## Na6SnWO8 (P2, monoclinic), (001) biaxial strain, ε = -1.2%
PBEsol results
strain energy: 2.092 meV atom⁻¹
average in-plane normal stress (+ tensile, − compressive): -2.327 GPa

## MoReS2Se2, atomically thin sheet, +1% in-plane biaxial strain
PET-OMat-S (machine-learned potential) results
strain energy: 1.996 meV atom⁻¹
average in-plane stress (tensile positive): 1.027 N/m

## Mo2Ni3P (P63/mmc, hexagonal), (10-10) biaxial strain, ε = -2.25%
SevenNet-l3i5 (machine-learned potential) results
strain energy: 17.58 meV atom⁻¹
average in-plane normal stress (+ tensile, − compressive): -10.79 GPa

## Ga7N2P5 (R3m), +1.5% biaxial strain in the (0001) plane
PBEsol results
strain energy: 4.839 meV atom⁻¹
average in-plane normal stress (+ tensile, − compressive): 2.926 GPa

## GeSi5N8 (Pm, monoclinic), (010) biaxial strain, ε = +2.4%
PET-OMat-S+D3(BJ) (machine-learned potential) results
strain energy: 19.71 meV atom⁻¹
average in-plane normal stress (+ tensile, − compressive): 11.77 GPa

## In3Al2P3As2 (Cm, monoclinic), (001) biaxial strain, ε = -0.75%
PET-OMat-S (machine-learned potential) results
strain energy: 0.954 meV atom⁻¹
average in-plane normal stress (+ tensile, − compressive): -0.821 GPa

## Pb3Cd2Se5 (C2/m), +1% biaxial strain in the (001) plane
PBEsol results
strain energy: 1.564 meV atom⁻¹
average in-plane normal stress (+ tensile, − compressive): 1.042 GPa

## LaB6 (Pm-3m, cubic), -1.5% strain applied along the [001] axis
PET-OMat-S (machine-learned potential) results
strain energy: 3.235 meV atom⁻¹
uniaxial normal stress (compression negative): -6.965 GPa

## NiGe2 (Cmce, orthorhombic), +2% equibiaxial strain in (001), other strain components zero
PBEsol results
remark: doubtful
strain energy: 10.09 meV atom⁻¹

## Ni8Ge5Si3 (Pm, monoclinic), [100], [010] shear strain component = +3%
SevenNet-0 (machine-learned potential) results
strain energy: 2.307 meV atom⁻¹
σ_shear: 1.902 GPa

## ZnTe (F-43m, cubic), (001) biaxial strain, ε = -1.5%
PET-MAD-S 1.6 (machine-learned potential) results
strain energy: 2.660 meV atom⁻¹
average in-plane normal stress (+ tensile, − compressive): -0.993 GPa

## Cd4HgS5 (P3m1, trigonal), uniaxial [0001] strain of +1.6%, laterally clamped
PET-OMAD-S (machine-learned potential) results
strain energy: 1.895 meV atom⁻¹
uniaxial normal stress (compression negative): 1.498 GPa

## LaLuO3 (P3m1), +1.6% uniaxial strain along [0001]
PBE+D3(BJ) results
strain energy: 1.322 meV atom⁻¹
uniaxial normal stress (compression negative): 1.780 GPa

## SrSnO3 (Imma), -4.5% biaxial strain in the (001) plane
rigid-ion Morse (force field) results
strain energy: 53.80 meV atom⁻¹
average in-plane normal stress (+ tensile, − compressive): -15.30 GPa

## cubic CdF2, -3.6% equibiaxial strain in (001), other strain components zero
WC results
remark: doubtful: it includes the strain energy of another functional's geometry
strain energy: 28.66 meV atom⁻¹

## Cd3Mg4S4Se3 (R3m, rhombohedral), (11-20) biaxial strain, ε = +1.2%
PBEsol results
strain energy: 1.718 meV atom⁻¹
average in-plane normal stress (+ tensile, − compressive): 1.006 GPa

## In2TeSe (Cm), +3.38% shear strain between [001] and [010]
r²SCAN+D3(BJ) results
strain energy: 2.520 meV atom⁻¹
σ_shear: 0.726 GPa

## WMo5N6 (P-3m1, trigonal), [0001], [11-20] shear strain component = +4.5%
PET-OMAD-S (machine-learned potential) results
strain energy: 18.07 meV atom⁻¹
σ_shear: 13.06 GPa

## cubic Li3Bi, +2.4% equibiaxial strain in (001), other strain components zero
CHGNet 0.3.0 (machine-learned potential) results
strain energy: 3.174 meV atom⁻¹
average in-plane normal stress (+ tensile, − compressive): 0.938 GPa

## ScInN2 (R-3m, rhombohedral), +2% equibiaxial strain in (0001), other strain components zero
LAK results
strain energy: 13.64 meV atom⁻¹
average in-plane normal stress (+ tensile, − compressive): 9.199 GPa

## L12 AuCu3, (001) biaxial strain, ε = -0.8%
PET-OMat-S (machine-learned potential) results
strain energy: 0.686 meV atom⁻¹
average in-plane normal stress (+ tensile, − compressive): -1.051 GPa

## MnNi3 (Pm-3m), -1.6% biaxial strain in the (110) plane
MACE-MPA-0 (machine-learned potential) results
strain energy: 6.987 meV atom⁻¹
average in-plane normal stress (+ tensile, − compressive): -6.236 GPa

## Ti2N2ClBr (Pmm2, orthorhombic), (001) biaxial strain, ε = -1.5%
MACE-MPA-0+D3(BJ) (machine-learned potential) results
strain energy: 5.015 meV atom⁻¹
average in-plane normal stress (+ tensile, − compressive): -3.108 GPa

## CsYCdSe3 (Cmcm, orthorhombic), +2% equibiaxial strain in (010), other strain components zero
PET-OMAD-S (machine-learned potential) results
strain energy: 5.545 meV atom⁻¹
average in-plane normal stress (+ tensile, − compressive): 1.397 GPa

## ScInO3 (R3c, rhombohedral), (10-10) biaxial strain, ε = +0.5%
PBEsol results
strain energy: 0.486 meV atom⁻¹
average in-plane normal stress (+ tensile, − compressive): 1.264 GPa

## GaAlO3 (R-3, rhombohedral), (0001) biaxial strain, ε = +0.8%
PBE results
strain energy: 1.784 meV atom⁻¹
average in-plane normal stress (+ tensile, − compressive): 3.788 GPa

## Ni3Sn2Bi2 (Cm, monoclinic), +1% strain applied along the [100] axis
SevenNet-0 (machine-learned potential) results
strain energy: 0.322 meV atom⁻¹
uniaxial normal stress (compression negative): 0.492 GPa

## Cd4S3Se (P3m1, trigonal), (0001) biaxial strain, ε = -1.5%
PET-OMat-S (machine-learned potential) results
strain energy: 3.271 meV atom⁻¹
average in-plane normal stress (+ tensile, − compressive): -1.303 GPa

## PdNiGeSi (Pm), +1.6% uniaxial strain along [100]
r²SCAN results
remark: doubtful: the k-mesh, or the interpolation on it, may be too coarse
strain energy: 1.217 meV atom⁻¹
uniaxial normal stress (compression negative): 0.712 GPa

## SrHfO3 (Imma, orthorhombic), +3% equibiaxial strain in (001), other strain components zero
PET-MAD-S 1.6 (machine-learned potential) results
strain energy: 26.93 meV atom⁻¹
average in-plane normal stress (+ tensile, − compressive): 9.964 GPa

## Ca4SnPbO8 (P2/m, monoclinic), (100) biaxial strain, ε = -2%
PBE results
strain energy: 8.620 meV atom⁻¹
average in-plane normal stress (+ tensile, − compressive): -4.860 GPa

## Sr2PdO3 (Immm, orthorhombic), uniaxial [001] strain of +2%, laterally clamped
PET-OMat-S+D3(BJ) (machine-learned potential) results
strain energy: 4.485 meV atom⁻¹
uniaxial normal stress (compression negative): 4.550 GPa